Simulation summary

Sr2PdH4 (I4/mmm) / SOGGA11 / directionally averaged hole effective mass (harmonic mean): 0.981 m_e / G_Hill: 21.12 GPa / Young's modulus E in the Hill approximation: 51.50 GPa / elastic constant C11: 67.41 GPa / elastic constant C12: 7.60 GPa
orthorhombic Ag1 Cu1 S4 Sb2 (Pmn21) / DFT-r2SCAN / directionally averaged hole effective mass (harmonic mean): 0.763 m_e
hexagonal O7 P2 Si1 (P63/m), -2% biaxial strain parallel to (0001) / revTPSS / directionally averaged hole effective mass (harmonic mean): 1.890 m_e / elastic strain energy: 5.288 meV atom⁻¹ / average in-plane normal stress (+ tensile, − compressive): -3.074 GPa
MgHgCdS3 (P3m1) / DFT-r2SCAN / directionally averaged hole effective mass (harmonic mean): 0.425 m_e
monoclinic Al6 As1 Sb5 (Cm) / DFT-r2SCAN / directionally averaged hole effective mass (harmonic mean): 0.209 m_e
C2H6Cl5SeTa (Cmc21), +1.12% shear strain between [001] and [100] / DFT (LDA) (remark: doubtful: the cell may not be fully relaxed) / directionally averaged hole effective mass (harmonic mean): 4.180 m_e
orthorhombic Ca4 O2 Se1 Te1 (Amm2) / DFT-r2SCAN / directionally averaged hole effective mass (harmonic mean): 0.439 m_e / median photon energy hν for optical transitions: 6.123 eV
monoclinic F5 Ga1 Mg1 (C2/c), -3.6% biaxial strain parallel to (100) / DFT-PBEsol / directionally averaged hole effective mass (harmonic mean): 3.655 m_e / elastic strain energy: 23.12 meV atom⁻¹ / average in-plane normal stress (+ tensile, − compressive): -9.277 GPa
monoclinic Ga1 Nb1 O4 (C2/m) / OFR2 (remark: doubtful) / directionally averaged hole effective mass (harmonic mean): 2.319 m_e
rutile SnO2 (P42/mnm), -0.75% biaxial strain in the (100) plane / DFT-PBEsol / directionally averaged hole effective mass (harmonic mean): 1.459 m_e / elastic strain energy: 1.189 meV atom⁻¹ / average in-plane normal stress (+ tensile, − compressive): -1.926 GPa
orthorhombic Ag2 Hg1 S2 Si1 Te2 (Aem2) / DFT-r2SCAN / directionally averaged hole effective mass (harmonic mean): 0.269 m_e / median photon energy hν for optical transitions: 4.193 eV
COSe (R3m), at 2 GPa / rVV10 / directionally averaged hole effective mass (harmonic mean): 1.739 m_e
orthorhombic La1 Na1 O6 Zr2 (Pmn21) / DFT-r2SCAN (remark: doubtful) / directionally averaged hole effective mass (harmonic mean): 2.466 m_e
monoclinic Pt3 S8 Sn1 (C2/m), +1.2% biaxial strain parallel to (100) / rev-vdW-DF2 / directionally averaged hole effective mass (harmonic mean): 0.644 m_e / elastic strain energy: 3.063 meV atom⁻¹ / average in-plane normal stress (+ tensile, − compressive): 2.098 GPa
monoclinic Cd2 K2 Pb1 Te4 (C2/m) / LMBJ / directionally averaged hole effective mass (harmonic mean): 0.708 m_e
LiCu2InTiSe4 (P-42m) / vdW-DF-cx (remark: doubtful) / directionally averaged hole effective mass (harmonic mean): 0.825 m_e
rhombohedral Al1 H3 (R-3c), under an applied pressure of 15 GPa / DFT-r2SCAN / directionally averaged hole effective mass (harmonic mean): 0.832 m_e
monoclinic C26H16O2 (P21/c), +3% biaxial strain parallel to (010) / rVV10 / directionally averaged hole effective mass (harmonic mean): 2.043 m_e / elastic strain energy: 0.864 meV atom⁻¹ / average in-plane normal stress (+ tensile, − compressive): 0.435 GPa
trigonal O1 Zn1 (P3m1), +3.6% biaxial strain parallel to (0001) / DFT (LDA) / directionally averaged hole effective mass (harmonic mean): 0.377 m_e [expt.: unstrained O1 Zn1 (wurtzite, P63mc): hole mass = 0.59 m_e]
CuV2O6 (P-1), -2% uniaxial strain along [001] / DFT-HSE06 (remark: doubtful) / directionally averaged hole effective mass (harmonic mean): 2.798 m_e
rhombohedral Cu1 F6 Y1 (R-3) / DFT-PBEsol (remark: doubtful) / directionally averaged hole effective mass (harmonic mean): 2.728 m_e
Ba2MnP2O8 (C2/m) / HISS / directionally averaged hole effective mass (harmonic mean): 1.746 m_e / largest local magnetic moment (spin contribution): 4.375 μB
rhombohedral B2 Ga1 O6 Y1 (R-3) / TASK / directionally averaged hole effective mass (harmonic mean): 2.171 m_e
trigonal Na1 Pb2 Rb1 Sb2 (P3m1) / DFT-r2SCAN / directionally averaged hole effective mass (harmonic mean): 0.307 m_e
AlB3N4 (Amm2) / DFT-PBEsol (remark: doubtful) / directionally averaged hole effective mass (harmonic mean): 1.478 m_e
wurtzite-stannite MgCu2SiS4, +1% biaxial strain parallel to (001) / DFT-r2SCAN / directionally averaged hole effective mass (harmonic mean): 0.934 m_e
tetragonal Ba1 N2 Zr1 (P4/nmm), -1.5% [001] uniaxial strain / TASK / directionally averaged hole effective mass (harmonic mean): 0.617 m_e
triclinic Cu2 Hg1 S2 Se1 Si1 Te1 (P1), -4.5% biaxial strain parallel to (001) / DFT-r2SCAN / directionally averaged hole effective mass (harmonic mean): 0.620 m_e / elastic strain energy: 22.28 meV atom⁻¹ / average in-plane normal stress (+ tensile, − compressive): -3.665 GPa
cubic Cs2 F6 Na1 Rh1 (Fm-3m) / DFT-PBEsol (remark: doubtful) / directionally averaged hole effective mass (harmonic mean): 9.307 m_e
cubic K2TeBr6 (Fm-3m), -2% uniaxial strain along [001] / DFT-PBEsol / directionally averaged hole effective mass (harmonic mean): 1.234 m_e / elastic strain energy: 0.520 meV atom⁻¹ / longitudinal stress in uniaxial tension (+) or compression (−): -0.239 GPa
trigonal Cd1 Mg3 Se8 Zn4 (P3m1) / r2SCAN+rVV10 / directionally averaged hole effective mass (harmonic mean): 0.500 m_e
hexagonal B1 P1 (P63/mmc), +0.75% biaxial strain parallel to (0001) / DFT-r2SCAN / directionally averaged hole effective mass (harmonic mean): 0.378 m_e